Calculated properties

compound & space group & case & theory & remark & result & lab value \\
\hline
solid Ni(C12H28NP2Te)2 (C12H28NP2Te has SMILES CC(C)P(N=P([Te-])(C(C)C)C(C)C)C(C)C) & - & molecular solid, space group: P$\bar{1}$, formula units per primitive cell: 1 & rev-vdW-DF2 & this method missed its lab check on differences between like compounds; this functional's sublimation energies depend on the pseudopotentials & magnitude of the static lattice energy (vibrations neglected) 201.6 kJ/mol; enthalpy of sublimation at 298 K 198.2 kJ/mol; energy cost of breaking up the lattice into free molecules without geometry relaxation 206.3 kJ/mol; molecular relaxation energy (gas-phase minimum minus isolated molecule at its crystal geometry) -4.7 kJ/mol & - \\
reaction TiF$_{4}$* + Al* → TiF$_{3}$* + AlF* on Al-terminated Al$_{3}$Ti(110) & - & - & r2SCAN+rVV10//rev-vdW-DF2 & the same calculation in rev-vdW-DF2 missed its lab check; may include the slab's own magnetism; the saddle is only one stage's, and another may be higher; DFT didn't follow the whole path & activation barrier with respect to the separately adsorbed reactants 0.82 eV & - \\
clean RuAl(110) & - & C atom (bonded to 2 H, N and C; one of 2 alike) of intact adsorbed HNEt2, surface concentration Γ = 1.00 nm⁻² & r2SCAN on r2SCAN+rVV10 geometries & the hole is probably overscreened in this small cell & final-state Bader charge of C, including the core-hole charge -0.77 e; gain in QTAIM electron population of the adsorbate due to the core hole (exaggerates the charge transfer) 0.41 & - \\
gas-phase reaction MoEt6 + NH3 → MoEt5(NH2) + C2H6 & - & - & ωB97M(2)//PBE0-D3(BJ) & not checked against measurements; the barrier from the reactants' complex may be much higher & single-step enthalpy of the transition state relative to separated reactants at 298 K 95.0 kJ/mol & - \\
V_O defect in the interface region of a-ZrO$_{2}$ on a-Al$_{2}$O$_{3}$ & - & mixed Al/Zr coordination (3 Al, 1 Zr), 2.0 Å inside a-Al$_{2}$O$_{3}$ from interface 2 & HISS & one site in one model; a metastable level in HSE06; includes a wider rearrangement of the stack; not converged with the cell's size; the same calculation in HSE06 missed its lab check & defect level (+1/0) above E$_{V}$ of a-ZrO$_{2}$ 3.91 eV & - \\
*C$_{2}$H$_{2}$ → *CHC + *H over Ru(10$\bar{1}$1) & - & - & harmonic transition-state theory on r2SCAN+rVV10//rev-vdW-DF2 & the same calculation in rev-vdW-DF2 missed its lab check on barriers & 200 °C forward rate constant, log10(k/s⁻¹) 8.3; 300 °C forward rate constant, log10(k/s⁻¹) 9.2; 400 °C forward rate constant, log10(k/s⁻¹) 9.8; log10 of the reverse rate constant in s⁻¹ at 300 °C, per site at unit coverages 5.0; common logarithm of the reaction probability per molecule striking the surface from the gas at 300 °C 0.0 & - \\
indium gallium zinc oxide (InGaZnO$_{4}$) & P2/m & N on the O site (N$_{\mathrm{O}}$), ordered cation arrangement, O site bonded to 2 Ga and 2 Zn at 2.03 Å on average, net magnetization 1 μB (q = 0), 0 μB (q = -1) & HISS & this method missed its lab check & acceptor ionization energy (0/-) 2.80 eV; (0/-) defect level below the bottom of the conduction band 1.25 eV & - \\
an adatom of B on free-standing monolayer 2H-WS2 & - & - & r2SCAN+rVV10+SOC & such values missed their lab check & (2+/+) defect level above the top of the valence band -0.78 eV; (2+/+) defect level below the bottom of the conduction band 2.49 eV; charge-state transition energy E(+2/+1) on the absolute vacuum scale -6.50 eV & - \\
Co–Ni pair (neutral atoms, isolated) & - & lowest-lying state found, measured from the free-atom dissociation limit & scalar-relativistic MP2 & not checked against measurements; far from CCSD(T), as second order isn't enough & interaction potential at an internuclear distance of 1.2 Å 21.74 eV & - \\
cristobalite-like germanium(IV) selenide & I$\bar{4}$2d & interstitial O (O$_{\mathrm{i}}$) & r2SCAN+rVV10 with HSE06 band edges & a lower state may be missing; a further charge may be stable & highest stable charge state 2 e; lowest stable net charge -2 e & - \\
Ni_Pd point defect in a free-standing Cairo-pentagonal PdS$_{2}$ monolayer & - & - & HSE06 & - & most stable charge state for E$_{F}$ at midgap 0.00 e; q of the only stable charge state 0.00 e & - \\
O vacancy with added 2 F near the interface of HfO2/SiO2 on Si0.75Ge0.25(001) strained to Si & - & a-SiO$_{2}$ region, distance d = 0.1 Å from interface 1, SiO$_{2}$ on the top Si$_{0.75}$Ge$_{0.25}$(001) face & TASK & one site in one model; shallow levels aren't counted & charge state stable throughout the band gap of Si$_{0.75}$Ge$_{0.25}$ 0.00 e & - \\
platinum monosilicide (PtSi) & Pnma & (111) face, outer planes as cut: Si/Pt/Si/Si at depths of 0.0/0.3/0.4/0.5 Å, axes: 5.7 × 3.6 × 6.0 Å & r2SCAN+rVV10//rev-vdW-DF2 & not checked against measurements & work function Φ 4.96 eV & PtSi (Pnma): work function = 5.4 eV (300 K) \\
monoclinic Hf$_{0.5}$Zr$_{0.5}$O$_{2}$ (P21/c) alloyed with Si at 6.25% of the metal sites & - & film constrained in plane to the (001) net of the polar phase, biaxially strained by +1%, own lowest-energy orientation, alloy modeled by one Hf$_{15}$Zr$_{15}$Si$_{2}$O$_{64}$ SQS & r2SCAN+rVV10 & not checked against measurements & shortest cell edge in the pseudocubic setting 5.073 angstrom; intermediate pseudocubic lattice parameter 5.140 angstrom; long-axis lattice parameter of the pseudocubic cell 5.347 angstrom & - \\
Mn impurity at the Sigma 3 (112) symmetric tilt boundary about [1$\bar{1}$0] in bcc Mo & - & Γ = 1/0.73 atoms/nm² & r2SCAN & only its sign was checked against measurements & ΔW$_{sep}$ per solute atom (Rice-Wang), solute at the most stable site of either fracture surface, negative for embrittlement -0.62 eV; change in work of separation per unit area (solute at its most stable site on either fracture surface) -0.14 J m⁻² & - \\
beta-trisilicon tetranitride & - & interstitial Ti (Ti$_{\mathrm{i}}$), N↑ − N↓ equivalent to 2 μB at q = +2 and 3 μB at q = +1 & DD-r2SCAN & such values missed their lab check & E$_{em}$^vert (e⁻ capture, initial q = +2) 3.08 eV; vertical absorption energy for exciting an electron from the defect at charge +1 to the conduction band 4.14 eV; vertical emission energy for radiative hole capture at charge state +1 2.81 eV; Franck-Condon photoionization energy for hole release from charge +2 3.87 eV & - \\
a single Cu adatom at a B step (with a triangular microfacet) of Cu(111) & - & - & r2SCAN+rVV10 & - & energy change for attachment to the step from the lower terrace, relative to the terrace site -0.701 eV & - \\
W((CH3)3CN)(N(CH3)2) adsorbed on W(110) & - & - & r2SCAN+rVV10//rev-vdW-DF2 & the same calculation in rev-vdW-DF2 missed its lab check & E$_{f}$ (vs. W(s), CH$_{4}$(g), NH$_{3}$(g), H$_{2}$(g)) 2.71 eV & - \\
titanium monosilicide (TiSi) & Pnma & 0.2 at.% Si-rich & RPBE + transition-state theory with r2SCAN vibrations & the same calculation in r2SCAN missed its lab check on diffusion in compounds; leaves out a mechanism that could be faster; a lower path may exist & -d ln D/d(1/k$_{BT}$) at 300 °C, D being the net-transport (not tracer) diffusivity of Si along a 3.02 eV; base-10 logarithm of the net-transport diffusion coefficient of silicon along [100], as distinct from its tracer value, in cm²/s at 100 °C -43.0; base-10 logarithm of the net-transport diffusion coefficient of silicon along [100], as distinct from its tracer value, in cm²/s at 300 °C -28.7; base-10 logarithm of the net-transport diffusion coefficient of silicon along [100], as distinct from its tracer value, in cm²/s at 400 °C -24.8 & - \\
V_O in a-In-Ga-Zn-O (In:Ga:Zn = 3:2:1) & - & S3 (174-atom structural model) & DD-PBE0 + transition-state theory with r2SCAN prefactors & a learned potential made the glass; not checked against measurements; corrected for the glass's own relaxation & activation energy of diffusion for the defect in the +2 charge state, 100–400 °C 1.13 eV; log₁₀(D₀ / cm² s⁻¹) for charge state +2, 100–400 °C -2.3 & - \\
Cu2O & Pn-3m & - & rev-vdW-DF2 & - & nearest-neighbour Cu-Cu distance 3.023 angstrom; minimum Cu-O distance 1.851 angstrom & - \\
gas-phase reaction AlH2(OEt) → AlH2(OH) + C2H4 & - & - & CCSD(T)//PBE0-D3(BJ) & not checked against measurements & reaction enthalpy ΔH$_{r}$ at T = 298 K 46.2 kJ/mol & - \\
gallium monoarsenide (GaAs) & - & interstitial Pd (Pd$_{\mathrm{i}}$), under the most favourable growth conditions for the dopant, Δμ_Pd = -0.62 eV relative to the elemental phase & r2SCAN with HSE06 band edges & a lower state may be missing; not checked against measurements & formation energy at the VBM for charge state 0 1.95 eV; formation energy with the Fermi level at midgap 1.95 eV & - \\
NiSi & Pnma & Cl trapped at a vacancy of Si, Cl next to 6 Ni, including the vacancy's formation, Cl taken from HCl with release of H2, removed Si referred to the pure element & RPBE on rescaled r2SCAN geometries & not checked against measurements & solution energy without ZPE correction 3.60 eV; energy of solution corrected for zero-point vibrations using r2SCAN frequencies 3.60 eV & - \\